Computed values

| compound | symmetry | system | functional | result |
|---|---|---|---|---|
| ZnBe$_2$Se$_3$ | Cc, No. 9 | - | r2SCAN+rVV10 | theoretical Kane energy parameter of the lowest vertical band-to-band transition 0.00 eV |
| SiTeS | P2$_1$/c, No. 14 | - | r2SCAN+rVV10 | theoretical Kane energy parameter of the lowest vertical band-to-band transition 0.04 eV |
| CuPt-ordered Ga$_{0.5}$Al$_{0.5}$As | R3m, No. 160 | - | r²SCAN | theoretical Kane energy parameter of the lowest vertical band-to-band transition 12.07 eV |
| BiScO$_4$ | Cmmm, No. 65 | - | r²SCAN | theoretical Kane energy parameter of the lowest vertical band-to-band transition 0.00 eV |
| Hg$_2$ZnS$_3$ | Cmc2$_1$, No. 36 | gap: HSE06, wavelength: 589, thickness: 500 | r²SCAN | theoretical Kane energy parameter of the lowest vertical band-to-band transition 5.14 eV |
| Te$_2$Se | P6$_3$mc, No. 186 | - | r²SCAN | theoretical Kane energy parameter of the lowest vertical band-to-band transition 1.81 eV |
| LiCaAs | Pnma, No. 62 | - | r²SCAN | theoretical Kane energy parameter of the lowest vertical band-to-band transition 0.00 eV |
| MgFeCr$_4$O$_8$ | F-43m, No. 216 | - | r2SCAN+U | theoretical Kane energy parameter of the lowest vertical band-to-band transition 0.29 eV; theoretical absorption onset relative to the band gap 0.10 eV; Δn(589 nm) 0.175; refractive index n (λ = 589 nm) 2.35 |
| Ga$_2$SiTe | I-42d, No. 122 | gap: HSE06, wavelength: 2000, thickness: 500 | r²SCAN | theoretical Kane energy parameter of the lowest vertical band-to-band transition 0.00 eV |
| Hg$_2$GeO$_4$ | Pnma, No. 62 | gap: HSE06, wavelength: 589, thickness: 500 | r²SCAN | theoretical Kane energy parameter of the lowest vertical band-to-band transition 0.00 eV |
| chalcopyrite BeGeP$_2$ | - | - | r²SCAN | theoretical Kane energy parameter of the lowest vertical band-to-band transition 0.00 eV |
| stannite Cu$_2$ZnSiTe$_4$ | I-42m, No. 121 | gap: G0W0, wavelength: 248, thickness: 500 | r²SCAN | theoretical Kane energy parameter of the lowest vertical band-to-band transition 2.98 eV |
| gallium sesquitelluride | Cc, No. 9 | - | r²SCAN | theoretical Kane energy parameter of the lowest vertical band-to-band transition 0.18 eV |
| orthorhombic barium indium oxide | - | gap: G0W0, wavelength: 589, thickness: 500 | r²SCAN | theoretical Kane energy parameter of the lowest vertical band-to-band transition 0.00 eV |
| Sr$_4$Ni$_3$O$_9$ | P321, No. 150 | - | r2SCAN+U | theoretical Kane energy parameter of the lowest vertical band-to-band transition 0.01 eV; theoretical absorption onset relative to the band gap 0.15 eV; Δn(589 nm) 0.289; refractive index n (λ = 589 nm) 2.84 |
| Bi2Ge3O9 | P63/m | - | r²SCAN | theoretical Kane energy parameter of the lowest vertical band-to-band transition 0.00 eV |